crystal  case  functional  remark  imaginary vibrational frequency of B in the fixed host (lowest of three modes) [cm⁻¹]  second-highest of the three vibrational frequencies of B in the frozen host [1/cm]  B vibrational frequency (frozen host, highest of three modes) [1/cm]
one boron atom introduced into the amorphous Ta₂N structure  in one cell, at the highest saddle of the easiest endless path, with nearby atoms N 2.13, Ta 2.15, Ta 2.19, Ta 2.26, Ta 2.31, Ta 2.63 Å away  DFT (r2SCAN)  a learned potential made the glass  234  598  739